Simulation summary

| compound | symmetry | functional | remark | ΔHf [eV atom⁻¹] | lab value |
|---|---|---|---|---|---|
| Hg2AsCl | R3m, rhombohedral | PBEsol | - | -0.15 | - |
| ruthenium cobalt nickel silicide Ru2CoNi2Si10 | R3m, rhombohedral | SCAN | doubtful: it includes the strain energy of another functional's geometry | -0.36 | - |
| SrAl2B2O7 | R32 | SCAN | doubtful: it includes the strain energy of another functional's geometry | -3.15 | - |
| aluminium trichloride (AlCl3) | R-3c, rhombohedral | r2SCAN | - | -1.62 | AlCl3 (monoclinic, D0_15 type, C2/m): formation enthalpy = -705.5 kJ/mol (298 K) |
| intermetallic Fe5Co4Pt | P4/mmm, tetragonal | LDA | - | 0.00 | - |
| intermetallic La2Ag3Ni3Al4 | Amm2, orthorhombic | MACE-MPA-0 (machine-learned potential) | - | -0.40 | - |
| Cu2Ga2HfSnO8 | Imm2, orthorhombic | SevenNet-l3i5 (machine-learned potential) | - | -1.60 | - |
| cobalt monosilicide (CoSi) | Fm-3m, cubic | SCAN | doubtful: it includes the strain energy of another functional's geometry | 0.28 | CoSi (P213): formation enthalpy = -100 kJ/mol (298 K) |
| TiCrC2 | P4/mmm | SCAN | not the ground state; doubtful: it includes the strain energy of another functional's geometry | -0.40 | - |
| niobium trialuminide (NbAl3) | I4/mmm, tetragonal | PBE | doubtful: it includes the strain energy of another functional's geometry | -0.34 | - |
| magnesium silver cobalt fluoride MgAg2CoF7 | Ima2, orthorhombic | PBE+U | - | -2.32 | - |
| chalcopyrite copper aluminum selenide | I-42d, tetragonal | PBEsol | - | -0.61 | - |
| Ca4VNbO8 | Cmmm | PBE+U | - | -3.14 | - |
| AsGa2AlN4 | P-42m, tetragonal | SevenNet-l3i5 (machine-learned potential) | - | -0.32 | - |
| Cu2Mn3VO8 | R-3m | PBEsol | - | -1.61 | - |
| intermetallic Ni2AuIn2 | P3m1, trigonal | rev-vdW-DF2 | doubtful: it includes the strain energy of another functional's geometry | -0.14 | - |